Simulation summary

[r2SCAN meta-GGA] ZrRhNiCu (#47), uniaxial strain ∥ [001]: +3%: longest center-to-vertex distance in the Rh coordination polyhedron = 2.821 angstrom, mean transverse normal strain = -0.860 %
[r2SCAN meta-GGA] Mg₃RhGa₂ (#71), uniaxial strain ∥ [100]: +2%: longest center-to-vertex distance in the Rh coordination polyhedron = 2.738 angstrom
[r2SCAN meta-GGA] ScZnRhO4 (Imma): longest center-to-vertex distance in the Rh coordination polyhedron = 2.070 angstrom
[r2SCAN meta-GGA] ReRh₂ (#63), at 5 GPa: longest center-to-vertex distance in the Rh coordination polyhedron = 2.750 angstrom, volume change = -1.435 %
[r2SCAN meta-GGA] NbRh (#10), at 3 GPa: longest center-to-vertex distance in the Rh coordination polyhedron = 2.898 angstrom, volume change = -1.272 %
[rVV10] RhO₂F₆ (#2): longest center-to-vertex distance in the Rh coordination polyhedron = 1.888 angstrom
[r2SCAN meta-GGA] YRhC₂ (#38), uniaxial strain ∥ [010]: +2%: longest center-to-vertex distance in the Rh coordination polyhedron = 2.133 angstrom, mean transverse normal strain = -0.743 %
[r2SCAN meta-GGA] Ta₃Rh₅ (#65), (001) biaxial strain, ε = -1.6%: longest center-to-vertex distance in the Rh coordination polyhedron = 2.862 angstrom, perpendicular strain ε_⊥ along the (001) normal = 2.166 %
[r2SCAN meta-GGA] Rh₁₀SnPb (#12), uniaxial strain ∥ [100]: +2%: longest center-to-vertex distance in the Rh coordination polyhedron = 2.827 angstrom, mean transverse normal strain = -0.701 %
[r2SCAN meta-GGA] Mg₂Rh₃In (#65), uniaxial strain ∥ [100]: -1.5%: longest center-to-vertex distance in the Rh coordination polyhedron = 2.736 angstrom, mean transverse normal strain = 0.438 %
[r2SCAN meta-GGA] RhTeS₂ (#12), (001) biaxial strain, ε = +2.4%: longest center-to-vertex distance in the Rh coordination polyhedron = 2.400 angstrom, perpendicular strain ε_⊥ along the (001) normal = -1.116 %
[r2SCAN meta-GGA] VFeRhPt (#47), uniaxial strain ∥ [001]: -0.5% (remark: doubtful): longest center-to-vertex distance in the Rh coordination polyhedron = 2.717 angstrom, mean transverse normal strain = 0.165 %